Calculated properties

[r²SCAN ΔSCF on r²SCAN+rVV10 geometries] bare Mo(110), C atom (bonded to 3 H and C) of intact adsorbed Si(nPr)Cl3, coverage 0.89 per nm² (remark: its lab check passed, but had no case like this; at best metastable, as a reacted form is lower): core-level C 1s binding energy (from the Fermi level, calibrated to one measured line) = 284.88 eV
[r²SCAN+rVV10] polar Pca2₁ orthorhombic ZrO2, (101) epitaxial film, in-plane biaxial strain +1% (remark: not checked against measurements): mean static permittivity (at fixed strain) = 26.1, static permittivity normal to the film (at fixed strain) = 24.4, mean optical permittivity = 5.06, static permittivity along the long axis a (at fixed strain) = 21.8, static permittivity along b (at fixed strain) = 28.8, static permittivity along the polar axis c (at fixed strain) = 27.7
[r²SCAN+rVV10] 180° ferroelectric domain wall parallel to (010) in the polar orthorhombic (Pca2_1) phase of Hf0.5Zr0.5O2, with the tetragonal pattern kept and the polar layers in register, cations ordered in planes that alternate along c, at +1% biaxial strain across the polar axis: mean bond length of Hf (inside a domain) = 2.154 Å, mean bond length of Zr (inside a domain) = 2.169 Å, mean bond length of Hf (at the wall) = 2.165 Å, mean bond length of Zr (at the wall) = 2.196 Å, mean bond length of Hf (at the moving wall's transition state) = 2.242 Å, mean bond length of Zr (at the moving wall's transition state) = 2.250 Å
[r²SCAN + T-matrix and Boltzmann transport] wurtzite aluminum nitride in P63mc, Fe in an interstitial position, defect conc. 1E20/cm³, zero charge, 2 unpaired e⁻ (remark: this method missed its lab check; leaves out scattering by the defect's spin or reorientation): mean phonon-defect scattering rate (2 THz) = 1.0 ns⁻¹, mean phonon-defect scattering rate (3 THz) = 10 ns⁻¹, mean phonon-defect scattering rate (4 THz) = 170 ns⁻¹, mean phonon-defect scattering rate (6 THz) = 170 ns⁻¹, mean phonon-defect scattering rate (8 THz) = 120 ns⁻¹, mean phonon-defect scattering rate (12 THz) = 94 ns⁻¹
[LDA] Sc-doped wurtzite GaN with Sc on 25% of cation sites, (0001) epitaxial film, 0% biaxial strain, alloy modeled by one Ga36Sc12N48 SQS (remark: not checked against measurements): static permittivity perpendicular to c (at fixed strain) = 10.66, static permittivity along c (at fixed strain) = 12.82
[r²SCAN with semicore states] amorphous InGaZnO4 of low density (5.24 g/cm³), Ga atom (bonded to 4 O at 1.80 to 1.89 Å) (the higher in coupling of 2 such), defect-free, quenched sample 2 (remark: such values missed their lab check; a learned potential made the glass): quadrupole coupling C_Q of ⁷¹Ga = 30.6 MHz
[transition-state theory on r²SCAN+rVV10] Cl-covered Si(001)-2×1, with one C atom just under the site, reaction SiCl2(g) + Cl* → SiCl3* (insertion in a surface bond) at a surface Si atom, 2.36 nm² cell (remark: not checked against measurements): log10 of the rate of crossing the barrier in s⁻¹ (from the gas at 1 Torr, per free site, 400 °C) = 0.5, log10 of the rate of crossing the barrier in s⁻¹ (from the gas at 1 Torr, per free site, 600 °C) = 0.7, log10 of the rate of crossing the barrier in s⁻¹ (from the gas at 1 Torr, per free site, 800 °C) = 0.8, log10 of the rate of crossing the barrier in s⁻¹ (from the gas at 1 Torr, per free site, 1000 °C) = 1.0, log10 of the rate constant of crossing the barrier in s⁻¹ (from the adsorbed state, 400 °C) = 9.2, log10 of the rate constant of crossing the barrier in s⁻¹ (from the adsorbed state, 600 °C) = 9.7
[PBEsol] Ruddlesden-Popper phase Sr3Ti2O7, (001) film clamped to the lattice of SrVO3, space group Ccce, the ideal Ruddlesden-Popper cell's axes a ≤ b, single domain at 0 K and fixed strain (remark: the same calculation in r2SCAN+rVV10 missed its lab check): mean static permittivity = 63.1, static permittivity normal to the film = 35.8, static permittivity along a = 76.7, static permittivity along b = 76.7, static permittivity along c = 35.8
[r²SCAN+rVV10//rev-vdW-DF2] CH3CH(CH3)NH2 adsorbed on the (010) surface of NiSi with mixed Ni/Si termination (lattice parameters b < a < c) (remark: the same calculation in rev-vdW-DF2 missed its lab check): adsorption energy (negative if bound) = -1.77 eV, formation energy (against CH4(g), NH3(g) and H2(g)) = 0.57 eV
[transition-state theory on optB88-vdW//r²SCAN+rVV10] amorphous Si3N4 with 4.3 NH2 and 4.3 NH per nm², tricarbonyl(trimethylenemethane)ruthenium adsorbed on a full inhibitor layer of benzoic acid (bound by PhCOOH + NH2* → C7H5O2* + NH3; 4.3 per nm²), 1.16 nm² cell (remark: not checked against measurements; one patch of a glass that a learned potential made; the slab has a lower form; with estimated vibrations): log10 of the rate constant of molecular desorption in s⁻¹ (150 °C) = 10.8, log10 of the rate constant of molecular desorption in s⁻¹ (250 °C) = 12.1, log10 of the rate constant of molecular desorption in s⁻¹ (350 °C) = 13.0
[RPBE//r²SCAN+rVV10] HfO2(-111) (monoclinic, chlorinated surface, 9.2 Cl/nm²), reaction HfI4* → Hf vacancy + HfI4(g) at a top Hf atom (originally bonded to 4 O and 3 Cl), in-plane supercell area: 1.31 nm2 (remark: not checked against measurements; includes the strain of a crowded layer; may include a rearrangement of the surface): desorption energy of the etch product = -0.20 eV
[ωB97M-V//ωB97X-D3(BJ)] the gas-phase dissociation Al(OiPr)2⁻ → Al(OiPr) + OiPr⁻ (remark: not checked against measurements): dissociation energy at 0 K = 2.52 eV
[r²SCAN with HSE06 band edges] wurtzite zinc oxide, F in an interstitial position (remark: a lower state may be missing; a further charge may be stable): highest stable charge = 0.00 e, lowest stable charge = -1 e
[r²SCAN+rVV10] hydrogenated amorphous silicon carbide (SiC:H) with 42% H (modelled as Si40C44H60), reaction Si-Si + HF → Si-F + H-Si of one molecule with one Si-Si bond, at one 2.48 Å bond picked as typical, with the attacked Si bonded to 3 C and 1 Si, and the leaving Si to 3 C and 1 Si at angles of 99°, 107° and 110° to the bond (remark: the glass is a bond-switching model): zero-point correction to the energy of the molecule beside the bond before it reacts (relative to the free gas and the empty glass) = 0.06 eV, zero-point correction to the reaction energy (from the free gas and the empty glass) = 0.11 eV
[scalar-relativistic r²SCAN] isolated neutral Al–Ti diatomic system, lowest-energy electronic solution found, classical scattering integral over the repulsive part of the pair potential, energy as E_CM (remark: not checked against measurements): momentum-transfer cross section (at 100 eV) = 3.16 Å², momentum-transfer cross section (at 300 eV) = 1.75 Å², momentum-transfer cross section (at 1000 eV) = 0.766 Å², momentum-transfer cross section (at 3000 eV) = 0.340 Å²
[r²SCAN+SOC] YNb6Sn6 in P6/mmm, r2SCAN structure: ballistic conductance per area (across the (0001) plane) = 0.119 ×10¹⁵ S/m², ballistic conductance per area (across the (10-10) plane) = 0.154 ×10¹⁵ S/m², ballistic conductance per area (across the (11-20) plane) = 0.158 ×10¹⁵ S/m², ballistic conductance per area (across the (10-11) plane) = 0.149 ×10¹⁵ S/m²